r²SCAN run on PrCo4B4 [P42/n] finished: zz component of the Co electric-field-gradient tensor in its principal axis system = -2.24 ×10²¹ V/m², Co quadrupolar asymmetry parameter η_Q = 0.67, modulus of the cobalt nuclear quadrupole coupling e²Qq/h = 22.7 MHz, highest-frequency Co NQR line = 4.64 MHz, zz component of the B electric-field-gradient tensor in its principal axis system = 1.17 ×10²¹ V/m², B quadrupolar asymmetry parameter η_Q = 0.55
r²SCAN run on Rh3Pd2 [R-3m] finished: dip position in the reflection spectrum = 430 nm, reflectance at the local minimum of the reflection spectrum = 74 %